CaAgLaGa (F-43m) / PBEsol+D3 / enthalpy of formation -0.5 eV atom⁻¹
Ga2InP3 (P3m1), ε_biax = +1.6% in the (0001) plane / GFN1-xTB (tight binding) / E(ε) − E(0) 5.067 meV atom⁻¹ / ⟨σ_∥⟩ (tension positive) 2.124 GPa
Mo3VN4 (P-6m2) / HSE06 hybrid DFT (remark: doubtful: it includes the strain energy of another functional's geometry) / enthalpy of formation -0.6 eV atom⁻¹
Al3Ga2In2As7 (R3m) / r2SCAN+D3(BJ) / enthalpy of formation -0.5 eV atom⁻¹